Simulation summary

Within B3LYP, Sc2InN3 in C2/m, monoclinic is found to have a calculated band gap of 2.3 eV.
Within DFT (PBEsol), a 2D form of In3Al2GaSe3Te3 is found to have a calculated band gap of 0.5 eV.